Simulation summary

An H atom (neighbours Ga at 1.66 Å (which has 5 O), In at 2.29 Å (6 O); nearest O at 2.43 and 2.48 Å) at interstitial H (charge -1; as H on metal; nearest metals Ga at 1.7 Å, In at 2.3 Å, Ga at 2.5 Å, In at 2.8 Å and In at 3.1 Å) in amorphous ternary oxide containing indium and gallium in a mole ratio of 1 to 5 was studied in HSE06 on r2SCAN geometries (remark: such values missed their lab check, which had only other elements; a learned potential made the glass; usually not the lowest form at this charge), where its nuclear quadrupole coupling constant C_Q of ²H equals 0.053 MHz and its ηQ equals 0.38.

An H atom (neighbours Zn at 1.74 Å (which has 3 O), In at 1.97 Å (4 O); nearest O at 2.68 and 2.78 Å) at an O vacancy holding one H (charge -1; as H on metal; the missing O was bonded to 1 In and 2 Zn; nearest metals Zn at 1.9 Å, In at 2.2 Å, Zn at 2.4 Å, Ga at 3.0 Å and Zn at 3.5 Å) in am-InGaZnO4 was studied in LAK on r2SCAN geometries (remark: such values missed their lab check, which had only other elements; a learned potential made the glass; metals trap two of the electrons, and in HSE06 such forms are almost never as stable as charge +1), where its nuclear quadrupole coupling constant C_Q of ²H equals 0.058 MHz and its ηQ equals 0.08.

An H atom (neighbours In at 1.88 Å (which has 5 O), In at 2.05 Å (4 O); nearest O at 2.56 and 2.57 Å) at an O vacancy holding two H (charge 0; as two H on metals; the missing O was bonded to 2 In and 1 Ga; nearest metals Ga at 1.8 Å, In at 2.1 Å, In at 2.4 Å, Ga at 3.4 Å and Zn at 3.5 Å) in amorphous In-Ga-Zn oxide (In:Ga:Zn = 3:1:2) was studied in LAK on r2SCAN geometries (remark: such values missed their lab check, which had only other elements; a learned potential made the glass), where its nuclear quadrupole coupling constant C_Q of ²H equals 0.038 MHz and its ηQ equals 0.58.

Within HSE06 on r2SCAN geometries, an H atom (of a hydroxyl; nearest O at 0.971 and 2.31 Å; its O has Ga at 1.89 Å (which has 4 O), In at 2.28 Å (6 O)) at an O vacancy holding two H (charge +2; as one H on metal and a hydroxyl; the missing O was bonded to 1 In and 2 Ga; nearest metals Ga at 1.8 Å, Ga at 1.9 Å, In at 2.4 Å, Ga at 3.4 Å and In at 3.8 Å) in amorphous ternary oxide containing indium and gallium in a mole ratio of 1 to 1 (remark: such values missed their lab check, which had only other elements; a learned potential made the glass) is found to have a nuclear quadrupole coupling constant C_Q of ²H of 0.284 MHz and a ηQ of 0.05.

An H atom (neighbours In at 1.86 Å (which has 4 O), In at 1.90 Å (5 O); nearest O at 2.69 and 2.78 Å) at an O vacancy holding one H (charge +1; as H on metal; the missing O was bonded to 2 In and 1 Ga; nearest metals In at 2.0 Å, In at 2.2 Å, Ga at 2.9 Å, In at 3.3 Å and In at 3.9 Å) in amorphous oxide with a metal composition of In:Ga:Zn = 4:1:1 was studied in LAK on r2SCAN geometries (remark: such values missed their lab check, which had only other elements; a learned potential made the glass; includes a lasting rearrangement of the glass), where its nuclear quadrupole coupling constant C_Q of ²H equals 0.080 MHz and its ηQ equals 0.01.

Within LAK on r2SCAN geometries, an H atom (neighbours Zn at 1.71 Å (which has 3 O), In at 1.80 Å (5 O); nearest O at 2.51 and 2.54 Å; H at 2.09 Å) at an O vacancy holding two H (charge 0; as two H on metals; the missing O was bonded to 3 In and 1 Zn; nearest metals In at 2.1 Å, Zn at 2.1 Å, In at 2.2 Å, In at 2.6 Å and Zn at 2.9 Å) in amorphous In-Zn oxide (In:Zn = 1:3) (remark: such values missed their lab check, which had only other elements; a learned potential made the glass) is found to have a nuclear quadrupole coupling constant C_Q of ²H of 0.072 MHz and a ηQ of 0.24.

Within HSE06 on r2SCAN geometries, an H atom (neighbours Ga at 1.81 Å (which has 4 O), In at 2.00 Å (5 O), In at 2.30 Å (5 O); nearest O at 2.40 and 2.40 Å) at an O vacancy holding two H (charge +2; as one H on metal and a hydroxyl; the missing O was bonded to 2 In and 1 Ga; nearest metals Ga at 1.9 Å, In at 2.1 Å, In at 2.2 Å, Ga at 3.2 Å and Ga at 3.2 Å) in amorphous oxide with a metal composition of In:Ga:Zn = 1:3:2 (remark: such values missed their lab check, which had only other elements; a learned potential made the glass) is found to have a nuclear quadrupole coupling constant C_Q of ²H of -0.033 MHz and a ηQ of 0.60.

Within r²SCAN, an H atom (neighbours Zn at 1.74 Å (which has 3 O), Zn at 1.78 Å (3 O), In at 2.27 Å (4 O); nearest O at 2.60 and 2.77 Å) at an O vacancy holding one H (charge -1; as H on metal; the missing O was bonded to 2 In and 2 Zn; nearest metals Zn at 1.8 Å, Zn at 1.9 Å, In at 2.1 Å, In at 2.5 Å and Zn at 3.6 Å) in amorphous oxide with a metal composition of In:Ga:Zn = 4:2:3 (remark: such values missed their lab check, which had only other elements; a learned potential made the glass; it may ionize in a larger cell; metals trap two of the electrons, and in HSE06 such forms are almost never as stable as charge +1) is found to have a nuclear quadrupole coupling constant C_Q of ²H of -0.036 MHz and a ηQ of 0.88.